Simulation summary

NiIr (space group R-3m) | r2SCAN | states at the Fermi level per eV per atom of its element (Ni 3d): 1.07 | states at the Fermi level per eV per atom of its element (Ir 5d): 0.99
monoclinic K₃Bi₂ScSe₆ (space group C2/m, monoclinic) | r2SCAN+rVV10 shifted to the HSE06 gap | refractive index at 589 nm (perpendicular to the ab plane): 2.79 | refractive index at 589 nm (along a): 3.43 | refractive index at 589 nm (along b): 3.43
beta-OsP₄, Os-189 Moessbauer spectrometry | r2SCAN | mean isomer shift against a source of ¹⁸⁹Ir: 0.28 mm/s
triclinic C₁₅H₁₈ClNO (space group P1̄, triclinic) | r2SCAN+rVV10 shifted to the HSE06 gap | onset of direct absorption at 1 per μm: 4.89 eV | computed onset above band gap: 0.02 eV | onset of direct absorption at 10 per μm: 4.95 eV | direct absorption at 589 nm: 0.00 per μm | efficiency of an ideal solar cell 0.5 μm thick by direct absorption: 0.0 %
tetragonal YPd₅S (space group P4/mmm, tetragonal) | r2SCAN | resistivity times mean free path along worst axis: 23.1 ×10⁻¹⁶ Ω m²
orthorhombic CrRh₄Al₃ (space group Pmmm, orthorhombic) | r2SCAN | formation energy: -0.91 eV/atom
orthorhombic Mn₅Pd₆Au (space group Immm, orthorhombic) | r2SCAN | states at the Fermi level per eV per atom of its element (Mn 3d): 0.12 | states at the Fermi level per eV per atom of its element (Pd 4d): 0.057 | states at the Fermi level per eV per atom of its element (Au 5d): 0.054
monoclinic Hg₃PaS₂Cl₆ (space group C2/m, monoclinic) | r2SCAN+rVV10 | magnetic moment: 0.08 μB/atom